Simulation summary

[ωB97M-V//ωB97X-D3(BJ)] electron-induced loss of a singly charged hydrogen cation from gas-phase SnH₂Br₂ leaving neutral SnHBr₂ and 2 free electrons (remark: not checked against measurements): 0 K thermochemical threshold energy = 16.43 eV
[HISS] substitutional nitrogen (N_O) with additional hydrogen near the a-HfO₂/a-In₃GaZn₂O₈ heterointerface, 6.4 Å from interface 1 on the amorphous In₃GaZn₂O₈ side (remark: one site in one model; includes a wider rearrangement of the stack; the passivant doesn't stay bonded at the defect; not checked against measurements): H binding energy at fixed charge state q = +3 (free-atom reference, positive = bound) = 4.10 eV, H binding energy at fixed charge state q = +1 (free-atom reference, positive = bound) = 3.79 eV, energy gain on capture of a free H atom (positive if bound), Fermi level at the a-In₃GaZn₂O₈ valence band maximum = 6.04 eV, energy gain on capture of a free H atom (positive if bound), Fermi level at the centre of the a-In₃GaZn₂O₈ gap = 4.43 eV
[optB88-vdW//rev-vdW-DF2] the reaction C2H4* → 2 CH2* on Si-terminated PtSi(011) (axes b < a < c) (remark: not checked against measurements): reaction energy at infinite separation of the adsorbed species = 1.36 eV
[r²SCAN on HSE06 geometries] wurtzite AlN in P6₃mc, silicon-on-aluminum substitution, charge 0, spin 1/2, about Cs symmetry, nucleus: N with 1 Si at 1.80 Å and 3 Al at 1.90 to 1.94 Å, 1.8 Å from the atom with the most spin, mean of 2 alike (remark: this charge is never the stable one; in a test radical the isotropic part was over 25% off the all-electron value): ¹⁴N isotropic hyperfine coupling constant = 49.9 MHz, ¹⁴N dipolar HFCC A_dip (A∥ = A_iso + 2A_dip) = 2.37 MHz
[r²SCAN ΔSCF] amorphous indium gallium oxide with an atomic In:Ga ratio of 2:1, In atom (with a share of the trapped electrons; neighbours O at 2.18, 2.18, 2.18 and 2.21 Å; nearest metal In at 2.82 Å; 1.88 Å from the defect) at an O vacancy holding one H (charge -1; as H on metal; the missing O was bonded to 2 In and 1 Ga; nearest metals In at 1.4 Å, In at 1.9 Å, Ga at 2.2 Å, In at 3.4 Å and In at 3.4 Å) (remark: not checked against measurements; a learned potential made the glass; metals trap two of the electrons, and in HSE06 such forms are almost never as stable as charge +1; without the cell's charged background, about 0.2 eV higher per unit of positive charge): In 3d chemical shift in binding energy, referenced to the average of all In sites in the defect-free film = -0.23 eV
[rev-vdW-DF2] CH₃CH₂CH₃(ads) → CH₃CH₂CH₂(ads) + H(ads) on TiSi(210) (Si termination, b < c < a setting) (remark: not checked against measurements): reaction energy at infinite separation of the adsorbed species = 0.41 eV
[optB88-vdW//r²SCAN+rVV10] bare W(110), reaction HfCp(NMe2)3 → Hf(C5H5)(NMe2)2* + NMe2* (HfCp(NMe2)3 = (cyclopentadienyl)tris(dimethylamido)hafnium) at a full inhibitor layer of octylphosphonic acid (bound by OctPO3H2 → PC8H18O3* + ½ H2; 5.4 per nm²), 1.48 nm² cell (remark: not checked against measurements; a structure isn't fully relaxed; a surface atom is drawn up, over an unknown barrier; from a constrained structure, not a true saddle; its electronic state is in doubt): apparent barrier (transition state vs. separated reactants) = 12.99 eV, activation energy Ea referenced to the adsorbed state = 13.81 eV, inhibitor-induced shift in transition-state energy (inhibited minus uninhibited surface, each at its best site) = 15.23 eV
[HSE06 on r²SCAN+rVV10 geometries] t-HfO₂ (001) slab in vacuum (P42/nmc, 6 cation layers), hkl in the 3.6 × 3.6 × 5.2 Å cell setting, O → 2 F substitution at a coverage of 2 per 25 Å² on each surface (remark: not checked against measurements): parent-crystal ΔE vs. bulk monoclinic (P21/c) = 154.7 meV per cation
[r²SCAN-D4//PBE0-D3(BJ)] gas-phase reaction SeH(nPr) → SeH2 + propene (remark: not checked against measurements): ΔH‡ (298 K), one step = 240.0 kJ/mol
[r²SCAN + transition-state theory] interstitial H in a-InGaZnO₄ at a reduced density of 4.75 g/cm³, N = 168 atoms, sample 2 (remark: a learned potential made the glass; not checked against measurements): D(H⁺)/D(D⁺) at 100 °C = 5.5, D(H⁺)/D(D⁺) at 200 °C = 3.4, D(H⁺)/D(D⁺) at 300 °C = 2.6, D(H⁺)/D(D⁺) at 400 °C = 2.2
[HSE06] B2 TiRh in Pm-3m, r2SCAN structure (remark: the lattice has imaginary phonons at 295 K in one or more functionals): ballistic conductance per unit area across the (001) plane = 1.31 ×10¹⁵ S/m², ballistic conductance per unit area across the (110) plane = 1.34 ×10¹⁵ S/m², ballistic conductance per unit area across the (111) plane = 1.36 ×10¹⁵ S/m²
[r²SCAN+rVV10] antipolar orthorhombic Pbca HfO₂ with a manganese cation fraction of 9.38% and a compensating oxygen-vacancy concentration of 4.69% of O sites, zero stress, one Hf₂₉Mn₃O₆₁ special quasirandom structure (SQS) (remark: not checked against measurements; the polar phase is strongly distorted): energy above the polar orthorhombic phase (Pca2_1) = -9.6 meV per formula unit
[BEEF-vdW on rescaled rev-vdW-DF2 geometries] inward diffusion of F at the stepped Mo(321) surface, 1.8 F atoms/nm², from its most stable site up to 2.15 Å deep to that 2.15 to 4.3 Å deep (remark: not checked against measurements; a host atom moved far off its site): overall energy barrier without zero-point correction = 0.75 eV
[r2SCAN] N dangling bond with three Ga back bonds close to the interface of Si₃N₄ on (11̄00) GaN, 1.0 Å into the GaN from interface 2, total charge 0, reaction: N• + H2 → N-H + H (remark: one path at one site in one model; a doubtful saddle; no saddle lies above both ends; more than one step, with one saddle converged; not checked against measurements): ETS − E(DB⁰) − E(H₂, gas) = 1.02 eV
[CCSD(T)//ωB97X-D3(BJ)] Rh⁺ + OH + 2e⁻ product channel in the electron ionization of gas-phase Rh(OH) (remark: not checked against measurements; an atom's spin-orbit lowering may be too small): 0 K thermochemical threshold energy = 10.45 eV
[LAK + Landauer transport] the hcp Ru(0001) / 12.3 S atoms per nm² / hcp Ru(0001) junction, listed from the bottom up, close-packed rows parallel (remark: the same calculation in r2SCAN missed its lab check on sharp joins of pure metals; an idealized interface): specific resistance (resistance × area) = 0.897 fΩ m², average electron reflection coefficient = 60.5 %, G/A (Landauer) = 0.6746 ×10¹⁵ S/m²